Computed values

Task: estimate the r2SCAN meta-GGA result for Rh3CuZn2 [Cmmm].
Answer: net magnetic moment μ 0.09 μB/atom

Q: What does r2SCAN+rVV10 give for tetragonal GaAs [#136]?
A: The theoretical electronic band gap is 0.98 eV.
Experimentally, GaAs (zincblende, F-43m) has a band gap of 1.4 eV.

Q: What does HSE06 hybrid DFT give for VF3 [P21/c]?
A: The largest absolute integrated magnetization in any V atomic sphere is 1.53 Bohr magnetons.

Q: What does r2SCAN meta-GGA give for cubic SrY2O4 [#227]?
A: The rate of change of the band gap with pressure is 39.7 meV/GPa, the theoretical derivative of the band gap with respect to ln V is -4.62 eV, the theoretical volume deformation potential of the minimum direct band gap is -4.54 eV and the bulk modulus B is 116 GPa.

Q: What does r2SCAN meta-GGA give for Cu2IrO5 [C2/c]?
A: The single-crystal elastic constant C46 is 14.1 GPa.

Task: estimate the r2SCAN+rVV10 result for orthorhombic BaLaCuSe3 [#62].
Answer: mean Bader effective charge QB of Ba 1.45 e, mean Bader effective charge QB of La 1.82 e, mean Bader effective charge QB of Cu 0.30 e and mean Bader effective charge QB of Se -1.19 e

Task: estimate the r2SCAN+U result for NiRhO4 [P2/m].
Answer: interband part of Im ε(ω) at a photon energy of 3 eV 5.3 and interband part of Im ε(ω) at a photon energy of 5 eV 6.8

Task: estimate the r2SCAN+rVV10 result for monoclinic Ba5P5Br3 [#12].
Answer: ΔEf -1.65 eV per atom

Q: What does r2SCAN+rVV10 give for monoclinic RbAgYCl5 [#15]?
A: The yttrium electric field gradient (Vzz) is 3.66 ×10²¹ V/m² and the Y-site field-gradient asymmetry parameter is 0.69.

Task: estimate the r2SCAN meta-GGA result for LiSrEuTeO6 [Pc].
Answer: net magnetic moment μ 0.60 μB/atom

Q: What does r2SCAN meta-GGA give for MoPt9Cu2 [P4/mmm]?
A: The Bader volume averaged over Mo sites is 11.9 Å3, the Bader volume averaged over Pt sites is 16.0 Å3 and the Bader volume averaged over Cu sites is 10.1 Å3.

Task: estimate the r2SCAN meta-GGA result for Y4InGaO [Cmcm].
Answer: Ga 4s orbital occupancy per atom 1.2, Ga 4s-band center vs. EF (occupied states) -6.08 eV, Ga 4p orbital occupancy per atom 2.7, Ga 4p-band center vs. EF (occupied states) -1.44 eV, O 2p orbital occupancy per atom 4.9 and O 2p-band center vs. EF (occupied states) -6.14 eV

Task: estimate the r2SCAN meta-GGA result for tetragonal SrPd2AuGe [#129].
Answer: DOS(EF) 0.38 per eV per atom

Q: What does r2SCAN meta-GGA give for orthorhombic Ba3Zn2Sn7 [#65]?
A: The interband part of Im ε(ω) at a photon energy of 3 eV is 14 and the interband part of Im ε(ω) at a photon energy of 5 eV is 4.5.

Q: What does r2SCAN meta-GGA give for orthorhombic La2Cu2Al [#71]?
A: The lanthanum electric field gradient (Vzz) is 6.85 ×10²¹ V/m², the La-site field-gradient asymmetry parameter is 0.11, the absolute value of the nuclear quadrupole coupling constant of lanthanum is 34.1 MHz, the highest nuclear quadrupole resonance frequency of lanthanum is 7.30 MHz, the copper electric field gradient (Vzz) is 4.67 ×10²¹ V/m² and the Cu-site field-gradient asymmetry parameter is 0.08.

Task: estimate the HSE06 hybrid DFT result for K3Zn2PdF9 [P-3m1].
Answer: theoretical min. direct gap 3.84 eV

Q: What does HSE06 hybrid DFT give for rhombohedral Pb2VCl6 [#148]?
A: The theoretical electronic band gap is 2.39 eV.

Q: What does r2SCAN meta-GGA give for orthorhombic CaZnSnAs2 [#36]?
A: The As 4s-band center vs. VBM (occupied states) is -10.66 eV, the As 4p orbital occupancy per atom is 4.4 and the As 4p-band center vs. VBM (occupied states) is -2.50 eV.

Task: estimate the r2SCAN shifted to the HSE06 gap result for monoclinic Ca2TeO5 [#14].
Answer: principal refractive index at 589 nm (15° from a) 1.84, refractive index at 589 nm at 34° to the c axis 1.86 and n (E ∥ b, λ = 589 nm) 1.87

Q: What does r2SCAN meta-GGA give for rhombohedral SrCu2Si [#166]?
A: The L* (CIELAB colour) is 81, the CIELAB a* is -5, the CIE b* is 27 and the chroma C* is 28.

Q: What does r2SCAN+rVV10 give for tetragonal FrKTe4 [#123]?
A: The interband part of Im ε(ω) at a photon energy of 0.5 eV is 20, the interband part of Im ε(ω) at a photon energy of 0.75 eV is 3.9, the interband part of Im ε(ω) at a photon energy of 1 eV is 1.5, the interband part of Im ε(ω) at a photon energy of 1.25 eV is 0.76, the interband part of Im ε(ω) at a photon energy of 1.5 eV is 0.46 and the interband part of Im ε(ω) at a photon energy of 2 eV is 0.23.

Q: What does r2SCAN+U give for NaVO(PO4) [P21/c]?
A: The Bader volume averaged over Na sites is 8.0 Å3, the Bader volume averaged over V sites is 7.0 Å3, the Bader volume averaged over P sites is 2.8 Å3 and the Bader volume averaged over O sites is 14.0 Å3.

Task: estimate the r2SCAN meta-GGA result for tetragonal Pd9Zn2Sb [#123].
Answer: Sb 5p orbital occupancy per atom 3.0 and Sb 5p-band center vs. EF (occupied states) -4.85 eV

Q: What does r2SCAN meta-GGA give for cubic InTi4S8 [#216]?
A: The plasma frequency is 0.36 eV, the rms electron group velocity at EF is 0.97 ×10⁵ m/s and the product of resistivity and mean free path is 390 ×10⁻¹⁶ Ω m².